r2SCAN+rVV10 gives the etch step (*O)SiCl3 + HCl(g) + H2O(g) → *OH + H2O(g) + SiCl4(g) (HCl breaking the last Si-O back bond, with H2O as the proton's relay; once the site has reacted with 2 HCl) on OH-terminated amorphous SiO2 (4.1 OH nm⁻²) (reacting Si: initial d(Si-O) = 1.61 Å, d(Si-Cl) = 2.01, 2.03, 2.04 Å, 1.61 Å bond broken, 1.45 nm² supercell) (remark: one patch of a glass that a learned potential made; one site of one small amorphous model; the surface is metastable, as it has a lower form) a length of the newly formed O–H bond in the product of 0.98 Å.